| Formula | Space group | System | Theory | Result |
|---|---|---|---|---|
| Li2InAlSe4 | I-42m | neutral In vacancy, 40-atom cell | DD-RSH-CAM | calculated gap between the highest occupied and lowest unoccupied levels 1.660 eV; M_tot per cell 1 Bohr magnetons; maximum local spin moment 0.283 Bohr magnetons |
| Be2Zn3SSe4 | I-4m2 | neutral Be interstitial, 50-atom cell | PBEsol | calculated gap between the highest occupied and lowest unoccupied levels 0.587 eV |